## a-SiO2 with a surface OH coverage of 4.1 per nm², (cyclopentadienyl)tris(dimethylamido)hafnium adsorbed on a full inhibitor layer of (dimethylamino)trimethylsilane (bound by SiMe3(NMe2) + H* → SiC3H9* + C2H7N; 2.8 per nm²), supercell area 1.45 nm², p_gas = 10 Pa
transition-state theory on ωB97M-V//r2SCAN+rVV10 results
remark: not checked against measurements; one patch of a glass that a learned potential made; the slab has a lower form; with estimated vibrations
lg θeq for molecular adsorption at 250 °C, with no reactions considered: -8.8